crystal, space group, theory, remark, result
BiLiO2, No. 129, r2SCAN and r2SCAN+rVV10, has imaginary modes, high-frequency dielectric constant 6.90; optical index n 2.63; birefringence 0.827; reflectivity below the band gap 0.201; electronic polarizability 8.68 Å³ per formula unit; highest polar longitudinal optical phonon frequency 770 cm-1
InTmBa2Se5, No. 36, HSE06, -, high-frequency dielectric constant 5.90; optical index n 2.43; birefringence 0.084; reflectivity below the band gap 0.174; electronic polarizability 39.1 Å³ per formula unit
LaAgMgTe3, P21/m, HSE06, -, high-frequency dielectric constant 9.17; optical index n 3.03; birefringence 0.149; reflectivity below the band gap 0.254; electronic polarizability 30.1 Å³ per formula unit
ZnCu2O3, No. 59, r2SCAN and HSE06, -, high-frequency dielectric constant 5.04; ionic dielectric constant ε_ion 7.49; optical index n 2.24; birefringence 0.375; reflectivity below the band gap 0.147; electronic polarizability 8.41 Å³ per formula unit
Fe2Cs3S4, No. 62, HSE06, -, high-frequency dielectric constant 4.83; optical index n 2.20; birefringence 0.665; reflectivity below the band gap 0.140; electronic polarizability 35.6 Å³ per formula unit
silver hexafluorophosphate, No. 166, r2SCAN and r2SCAN+rVV10, has imaginary modes, high-frequency dielectric constant 2.24; optical index n 1.50; birefringence 0.025; reflectivity below the band gap 0.040; electronic polarizability 6.40 Å³ per formula unit; highest polar longitudinal optical phonon frequency 911 cm-1
TaCu2AgS4, No. 111, HSE06, -, high-frequency dielectric constant 4.85; optical index n 2.20; birefringence 0.087; reflectivity below the band gap 0.141; electronic polarizability 24.6 Å³ per formula unit
Cs3SbS3, No. 198, r2SCAN and r2SCAN+rVV10, -, high-frequency dielectric constant 3.58; ionic dielectric constant ε_ion 4.88; optical index n 1.89; birefringence 0.000; reflectivity below the band gap 0.095; electronic polarizability 29.4 Å³ per formula unit
V4SrBaN8, No. 162, r2SCAN, -, high-frequency dielectric constant 7.61; ionic dielectric constant ε_ion 10.5; optical index n 2.76; birefringence 0.629; reflectivity below the band gap 0.219; electronic polarizability 33.9 Å³ per formula unit
M-yttrium tantalate, -, HSE06, -, high-frequency dielectric constant 4.07; optical index n 2.02; birefringence 0.111; reflectivity below the band gap 0.114; electronic polarizability 8.89 Å³ per formula unit
BaPdV2O8, P-3, HSE06, -, high-frequency dielectric constant 4.78; optical index n 2.19; birefringence 0.191; reflectivity below the band gap 0.139; electronic polarizability 22.6 Å³ per formula unit
BaGa(BO3)F2, P63/m, HSE06, -, high-frequency dielectric constant 2.74; optical index n 1.65; birefringence 0.055; reflectivity below the band gap 0.061; electronic polarizability 8.70 Å³ per formula unit
Cd5TeS4, No. 119, r2SCAN and r2SCAN+rVV10, -, high-frequency dielectric constant 6.03; ionic dielectric constant ε_ion 3.53; optical index n 2.45; birefringence 0.034; reflectivity below the band gap 0.177; electronic polarizability 40.0 Å³ per formula unit
MnHfAs2O8, No. 119, HSE06, -, high-frequency dielectric constant 3.59; optical index n 1.89; birefringence 0.133; reflectivity below the band gap 0.095; electronic polarizability 15.5 Å³ per formula unit
AgSm3SiS7, No. 173, r2SCAN, -, high-frequency dielectric constant 6.84; ionic dielectric constant ε_ion 8.39; optical index n 2.62; birefringence 0.031; reflectivity below the band gap 0.200; electronic polarizability 40.6 Å³ per formula unit
GaAgTeSe, No. 24, r2SCAN and r2SCAN+rVV10, -, high-frequency dielectric constant 8.82; ionic dielectric constant ε_ion 2.61; optical index n 2.97; birefringence 0.008; reflectivity below the band gap 0.246; electronic polarizability 18.8 Å³ per formula unit